DFT results

| Compound | Symmetry | System | Method | Remark | Result |
|---|---|---|---|---|---|
| orthorhombic La3InO6 | #36 | substitutional magnesium impurity at the indium site (MgIn) | r²SCAN with HSE06 band edges | - | transition level above valence band (+1/0) 0.47 eV; transition level below conduction band (+1/0) 3.81 eV; transition level above valence band (0/-1) 0.92 eV; transition level below conduction band (0/-1) 3.36 eV |
| rhombohedral Sr2O(CN2) | #166 | missing oxygen atom (VO) | r²SCAN with HSE06 band edges | further charges may be stable | emission width at 300 K (electron capture at charge +2) 0.59 eV |
| (10-1) titanite-type CaSi2O5 surface | - | top layer a half layer of SiO2, then O | DFT (r2SCAN) | - | empty surface states below conduction bottom 0.64 eV; tensile surface stress averaged over directions 0.0 N/m |
| (100) orthorhombic YSi surface | #62 | top layer Y, then Si | DFT (r2SCAN) | - | surface energy 1.77 J/m² |
| (101) rutile MgF2 surface | - | top layer F, then Mg, from the bulk band edges | hybrid DFT (HSE06) | - | ionization potential 10.52 eV |
| Ga2Te5 | I4/m | As on Te's site, site 8h at 0.19 0.33 0, in the growth that favours it most | r²SCAN+rVV10 with HSE06 band edges | - | formation energy with Fermi level in mid gap 0.45 eV |
| (001) orthorhombic Sc3CoC4 surface | #71 | top layer Sc, then 2 C | DFT (r2SCAN) | - | moment within spheres of topmost atoms (Co) 1.02 μB |
| triclinic Ca2ZrTiSi2O10 | #2 | substitutional aluminum impurity at the silicon site (AlSi), growth conditions giving the lowest defect formation energy | r²SCAN with HSE06 band edges | - | formation energy with Fermi level in mid gap 0.75 eV |
| Fe0.75Al0.25Pt3 | Pm-3m | random alloy | DFT (r2SCAN) | - | volume 14.7 Å³ per atom |
| (100) sillenite-type Bi12TiO20 surface | - | top layer 2 O, then 4 Bi and, on the other side, top layer 2 O, then Bi2O2 | DFT (r2SCAN) | - | mean surface energy 0.63 J/m²; filled surface states above valence top 0.39 eV; empty surface states below conduction bottom 0.18 eV; mean tensile surface stress averaged over directions -0.2 N/m |
| trigonal CoI2 | #164 | - | r²SCAN+U+rVV10 | - | exfoliation energy 14.2 meV/Å²; exfoliation energy 67 meV/atom; layer ionisation energy 6.21 eV |
| rock salt PbS | - | interstitial lead (Pb_i) | hybrid DFT (HSE06) | further charges may be stable | transition level above valence band (+2/+1) 0.81 eV; transition level below conduction band (+2/+1) 0.00 eV; transition level above valence band (+1/0) 0.81 eV; transition level below conduction band (+1/0) 0.00 eV |
| Cu2CdSiS4 | Pmn21 | interstitial H, in the growth that favours it most | r²SCAN with HSE06 band edges | - | formation energy with Fermi level at valence band top (charge +1) 0.84 eV; formation energy with Fermi level at valence band top (charge -1) 3.30 eV |
| monoclinic Cu2In2TeS3 | #5 | substitutional tin impurity at the indium site (SnIn), growth conditions giving the lowest defect formation energy | r²SCAN with HSE06 band edges | - | formation energy with Fermi level at valence band top (charge +1) -0.16 eV; formation energy with Fermi level at valence band top (charge 0) 0.70 eV; formation energy with Fermi level at valence band top (charge -1) 1.69 eV |
| Ti3N | R-3c | (0001) surface, ending in half a plane of N over 3 Ti | DFT (r2SCAN) | - | tensile surface stress averaged over directions 0.9 N/m |
| rhombohedral LiNbO2 | #160 | hydrogen interstitial (H_i) | DD-RSH-CAM | - | transition level above valence band (+1/0) 1.89 eV; transition level below conduction band (+1/0) 0.75 eV; transition level above valence band (0/-1) 2.01 eV; transition level below conduction band (0/-1) 0.63 eV |